CuO7Rb4Si2 in P-1, No. 2 / r²SCAN+U / average volume of rubidium atoms by Bader partitioning 26.3 Å^3 / average volume of copper atoms by Bader partitioning 14.7 Å^3 / average volume of silicon atoms by Bader partitioning 2.9 Å^3 / average volume of oxygen atoms by Bader partitioning 17.9 Å^3
AgAuInSc in F-43m, No. 216 / r²SCAN / R(450 nm) 47 % / R(550 nm) 53 % / R(633 nm) 61 % / R(650 nm) 63 %
AsBiTe3 in P2_1/m, No. 11 / r²SCAN+rVV10 / B/G 2.09 / vl 2.68 km s⁻¹ / transverse acoustic velocity 1.45 km s⁻¹ / vm 1.62 km s⁻¹ / Debye temperature θD 150 K / κ_min 0.30 W/mK
InMgNbRu in F-43m, No. 216 / r²SCAN shifted to the HSE06 gap / zero-frequency electronic refractive index 5.01 / electronic dielectric constant 25.1 / real refractive index (589 nm) 5.52 / absorption threshold for vertical transitions at α = 1 μm⁻¹ 1.54 eV / theoretical absorption onset energy minus bandgap 0.50 eV / absorption threshold for vertical transitions at α = 10 μm⁻¹ 1.59 eV
CaSe4Y2 in Cmcm, No. 63 / r²SCAN+rVV10 / effective mass of electrons 0.56 m_0
NTi2VZn in P4/mmm, No. 123 / r²SCAN / R(450 nm) 53 % / R(550 nm) 58 % / R(633 nm) 54 % / R(650 nm) 55 %
CoSn2Zr6 in P-62m, No. 189 / r²SCAN / 4d-projected electron count per Zr site in the occupied bands 3.1 / centre of gravity of the occupied Zr 4d states with respect to the Fermi energy -1.52 eV / 3d-projected electron count per Co site in the occupied bands 7.9 / centre of gravity of the occupied Co 3d states with respect to the Fermi energy -1.99 eV / 5s-projected electron count per Sn site in the occupied bands 1.3 / centre of gravity of the occupied Sn 5s states with respect to the Fermi energy -7.84 eV
C14Cl4F6N4 in P-1, No. 2 / r²SCAN+rVV10 shifted to the HSE06 gap / n (λ = 589 nm, E at 48° to a) 1.53 / n (λ = 589 nm, E at 42° to a) 2.17 / n(589 nm) at 35° from c 2.43
Ba2CuSi in Amm2, No. 38 / r²SCAN / formation enthalpy -0.29 eV/atom
Ag2Bi2S6U in C2/m, No. 12 / r²SCAN+rVV10 / electron effective mass along [10−1] 1.8 m_0 / electron effective mass along the b axis 2.7 m_0 / electron effective mass at 6° from [101] 3.1 m_0
C8H8Cl3N3O4S2 in P-1, No. 2 / r²SCAN / r2SCAN Eg w/o SOC 3.53 eV
C18H12CrF6 in P-1 / r²SCAN+rVV10 / C11 21.4 GPa / C12 10.5 GPa / C13 8.9 GPa / C22 15.9 GPa / C23 9.0 GPa / C33 19.0 GPa
Dy5Ga3 in I4/mcm / r²SCAN / density of states at the Fermi level 0.72 per eV per atom
AlHf2Zn in Amm2, No. 38 / r²SCAN / unscreened Drude plasma energy 4.74 eV / minimum unscreened plasma energy over polarizations 3.69 eV / energy of the lowest-lying plasmon 16.52 eV / percentage of solar radiation absorbed by an opaque slab 46 % / fraction of daylight transmitted by a 10-nm-thick film 35 % / bandwidth of hyperbolic dispersion 0.00 eV
CoGa8Zr2 in P4/mmm, No. 123 / r²SCAN / abs. cross section per particle volume (small sphere in water, 400–700 nm) 12 μm²/μm³ / abs. cross section per particle volume (small sphere in water, 700–1350 nm) 5.1 μm²/μm³
Co2CsO6Pa in Cmcm, No. 63 / r²SCAN+U / magnitude of CQ(Co) 89.7 MHz / highest zero-field quadrupole resonance frequency of the Co nuclei 18.0 MHz
C8H9CuN5O3S in P-1, No. 2 / r²SCAN+rVV10 / density of states effective mass for electrons 11 m_0 / effective density of states in the conduction band at 300 K 9.3e+20 cm^-3 / ΔE to next CB (same spin) 0.00 eV / energy separation to the opposite-spin conduction band minimum 0.28 eV / effective mass of holes 2.8 m_0 / density-of-states mass md* for holes 2.5 m_0
Y2Cu2O2TeSe in P4mm / r²SCAN / density of states effective mass for electrons 0.36 m_0 / effective density of states in the conduction band at 300 K 5.5e+18 cm^-3 / CB1–CB2 separation 1.02 eV / effective mass of holes 0.61 m_0 / density-of-states mass md* for holes 3.5 m_0 / valence-band effective DOS at 300 K 1.7e+20 cm^-3
Ag2Br6PbSr in R-3, No. 148 / HSE / theoretical direct band gap 4.18 eV / theoretical Eg^SOC 3.46 eV / theoretical minimum vertical band gap in the presence of SOC 3.49 eV
CaLaFeVO6 in P1 / r²SCAN+U / total magnetic moment per atom 0.00 μB/atom
Na6SrCl8 in Fm-3m / r²SCAN+rVV10 / EFG tensor eigenvalue Vzz for Na -0.115 ×10²¹ V/m² / (Vxx − Vyy)/Vzz at the Na site 0.90 / magnitude of CQ(Na) 0.290 MHz / highest zero-field quadrupole resonance frequency of the Na nuclei 0.164 MHz / EFG tensor eigenvalue Vzz for Sr 0.00 ×10²¹ V/m²
Cr4Cs2O13 in P2_1/c, No. 14 / HSE / theoretical direct band gap 3.24 eV / theoretical Eg^SOC 3.24 eV
AlN2PTi4 in P-6m2, No. 187 / r²SCAN / 3d-projected electron count per Ti site in the occupied bands 2.8 / centre of gravity of the occupied Ti 3d states with respect to the Fermi energy -2.79 eV / 3p-projected electron count per Al site in the occupied bands 2.3 / centre of gravity of the occupied Al 3p states with respect to the Fermi energy -2.85 eV / 3p-projected electron count per P site in the occupied bands 3.7 / centre of gravity of the occupied P 3p states with respect to the Fermi energy -3.93 eV
BPtRh in Pmn2_1, No. 31 / r²SCAN / theoretical Eg^SOC 0.00 eV
Ga2InZn6 in P4/mmm, No. 123 / r²SCAN / unscreened Drude plasma energy 8.62 eV / minimum unscreened plasma energy over polarizations 8.30 eV / energy of the lowest-lying plasmon 12.37 eV / plasmonic figure of merit −ε′/ε″ at 633 nm 1.4 / percentage of solar radiation absorbed by an opaque slab 15 % / fraction of daylight transmitted by a 10-nm-thick film 13 %
Sc2NiPt9 in P4/mmm / r²SCAN / scandium 3d density of states at the Fermi energy per eV per scandium atom 0.25 / nickel 3d density of states at the Fermi energy per eV per nickel atom 0.99 / platinum 5d density of states at the Fermi energy per eV per platinum atom 0.82
CGd2N2O2 in P6_3/mmc, No. 194 / r²SCAN / atomic volume 14.5 Å³ per atom
In5Mn2Nb4 in P2/m, No. 10 / r²SCAN / G-modulus 61.8 GPa / elastic modulus (E) 155 GPa / Poisson's ratio ν 0.26 / density 8.45 g cm⁻³ / bulk modulus 107 GPa / elastic anisotropy (universal index) 0.24
MgNi2Zn in Fm-3m / r²SCAN / density of states at the Fermi level 0.33 per eV per atom
PdRhSr4 in C2/c, No. 15 / r²SCAN / ħω_p 2.38 eV / r.m.s. Fermi speed 3.71 ×10⁵ m/s / ρ·λ 34.1 ×10⁻¹⁶ Ω m² / minimum plasma frequency 1.84 eV / largest principal value of ωp 3.13 eV / resistivity × MFP along the best axis 21.6 ×10⁻¹⁶ Ω m²
ClPSe in C2/m, No. 12 / r²SCAN+rVV10 / VB1–VB2 splitting 0.44 eV
Ba3Sn2P4 in C2/c / r²SCAN+rVV10 / average volume of barium atoms by Bader partitioning 29.2 Å^3 / average volume of tin atoms by Bader partitioning 24.9 Å^3 / average volume of phosphorus atoms by Bader partitioning 37.1 Å^3